Formula	Theory	Minimum adsorbate–surface Hf–N distance [Å]	Minimum Hf-Hf bond length between adsorbate and surface [Å]	Minimum adsorbate–surface H–Hf distance [Å]	Minimum adsorbate–surface N–Hf distance [Å]	Adsorbate Hf–H bond length [Å]	Adsorbate Hf–N bond length [Å]
HfH(NH₂) on the mixed hafnium/nitrogen-terminated HfN (100) surface	rev-vdW-DF2	2.05	3.07	2.03	2.33	2.03	2.17